Calculated properties

compound & space group & system & functional & result & experiment \\
\hline
AlZrCN & P4/mmm & -1.5% biaxial strain in the (001) plane & DFT-PBE & minimum optical phonon frequency ω_min at the Γ point (imaginary modes negative) -105.0 cm-1 & - \\
TiSnSe & P3m1, No. 156 & - & DFT-PBE & minimum optical phonon frequency ω_min at the Γ point (imaginary modes negative) 70.18 cm-1 & - \\
Mg2SnSe3 & Immm & - & DFT-PBEsol & minimum optical phonon frequency ω_min at the Γ point (imaginary modes negative) 73.80 cm-1 & - \\
CdZnV4O8 & F-43m, No. 216 & - & SevenNet-l3i5 (machine-learned potential) & minimum optical phonon frequency ω_min at the Γ point (imaginary modes negative) -106.7 cm-1 & - \\
HfLu & P-6m2, No. 187 & on the lattice of HfZr & DFT-PBE & minimum optical phonon frequency ω_min at the Γ point (imaginary modes negative) 73.56 cm-1 & - \\
ordered InP0.5As0.5 & P3m1, No. 156 & +1% biaxial strain in the (0001) plane & DFT-PBEsol & minimum optical phonon frequency ω_min at the Γ point (imaginary modes negative) 29.25 cm-1 & - \\
In3PAs2 & Pmm2, No. 25 & +1% biaxial strain in the (001) plane & DFT-r2SCAN & minimum optical phonon frequency ω_min at the Γ point (imaginary modes negative) 43.65 cm-1 & - \\
YScInN3 & P3m1, No. 156 & - & r2SCAN+D3(BJ) & minimum optical phonon frequency ω_min at the Γ point (imaginary modes negative) 109.5 cm-1; average high-frequency dielectric constant 8.182; direction-averaged n(0) 2.860 & - \\
ZnSiO3 & C2/m, No. 12 & - & rigid-ion Morse (force field) & minimum optical phonon frequency ω_min at the Γ point (imaginary modes negative) -204.5 cm-1 & - \\
WO3 & Pm-3m & +1% biaxial strain in the (001) plane & DFT-PBE & minimum optical phonon frequency ω_min at the Γ point (imaginary modes negative) -325.4 cm-1 & - \\
Au5Cu3Sn8 & P2/m & - & PET-MAD-S 1.6 (machine-learned potential) & minimum optical phonon frequency ω_min at the Γ point (imaginary modes negative) 35.60 cm-1 & - \\
LiInO2 & P4/nmm, No. 129 & - & SevenNet-0+D3(BJ) (machine-learned potential) & minimum optical phonon frequency ω_min at the Γ point (imaginary modes negative) 53.41 cm-1 & - \\
ordered Mo3Ga0.5Al0.5 & Pm-3, No. 200 & - & PET-OMat-S (machine-learned potential) & minimum optical phonon frequency ω_min at the Γ point (imaginary modes negative) 135.4 cm-1 & - \\
Ga4AlSb5 & I-4m2 & - & DFT (LDA) & minimum optical phonon frequency ω_min at the Γ point (imaginary modes negative) 43.31 cm-1 & - \\
IrAgO3 & Fd-3m, No. 227 & - & MACE-MPA-0 (machine-learned potential) & minimum optical phonon frequency ω_min at the Γ point (imaginary modes negative) -43.31 cm-1 & - \\
Ti3SeS2 & P-6m2 & - & GFN1-xTB (tight binding) & minimum optical phonon frequency ω_min at the Γ point (imaginary modes negative) 90.36 cm-1 & - \\
BaO & P4/nmm, No. 129 & - & DFT-PBE & minimum optical phonon frequency ω_min at the Γ point (imaginary modes negative) 114.5 cm-1; average high-frequency dielectric constant 4.505; direction-averaged n(0) 2.122; double refraction (n_e − n_o) -0.189 & BaO (Fm-3m): electronic permittivity 4 (298 K); BaO (rock-salt, Fm-3m): refractive index 1.98 (at 589 nm) \\
Al2PAs & P-4m2 & +3.6% shear strain between [100] and [001] & DFT-PBE & minimum optical phonon frequency ω_min at the Γ point (imaginary modes negative) 120.8 cm-1; average high-frequency dielectric constant 8.830; direction-averaged n(0) 2.971 & - \\
ordered AlAs0.25P0.75 & P-43m, No. 215 & - & DFT (LDA) & minimum optical phonon frequency ω_min at the Γ point (imaginary modes negative) 116.0 cm-1 & - \\
PbF4 & I4/mmm & at 8 GPa & PBE+D3(BJ) & minimum optical phonon frequency ω_min at the Γ point (imaginary modes negative) 75.75 cm-1; average high-frequency dielectric constant 3.356; direction-averaged n(0) 1.832 & - \\
WS2 & - & two-dimensional (2D) nanosheet, +1% biaxial strain in its plane & DFT-PBE & minimum optical phonon frequency ω_min at the Γ point (imaginary modes negative) 278.6 cm-1 & - \\
RuPtGeSi & P2_1, No. 4 & - & PET-OMat-S (machine-learned potential) & minimum optical phonon frequency ω_min at the Γ point (imaginary modes negative) 64.62 cm-1 & - \\
Zr3GeO8 & P-43m, No. 215 & - & DFT-PBEsol & minimum optical phonon frequency ω_min at the Γ point (imaginary modes negative) 150.7 cm-1 & - \\
NbW6 & Fmmm, No. 69 & - & PET-OMat-S (machine-learned potential) & minimum optical phonon frequency ω_min at the Γ point (imaginary modes negative) 52.10 cm-1 & - \\